Computed values

1. Sr2LaSi4 (#71): r²SCAN abs(CQ) for La 14.2 MHz, highest pure quadrupole resonance frequency of lanthanum 2.91 MHz
2. NiIr3Sb12 (R-3): r2SCAN+rVV10 V/N 25 Å³ per atom
3. Ga2Te5 (#36): r2SCAN+rVV10 shifted to the HSE06 gap computed excess of the optical onset over the energy gap 0.12 eV, direct-transition absorption onset at α = 10 × 10⁴ cm⁻¹ 1.67 eV, coefficient of direct absorption for 589 nm light 23 per μm, theoretical maximum power conversion efficiency of a 0.5 μm thick solar cell from direct absorption 29.5 %
4. LiCe3Pu3S8 (#166): r²SCAN distance to the convex hull 59 meV atom⁻¹, cohesive energy 5.30 eV per atom, ρ_calc 6.40 g cm⁻³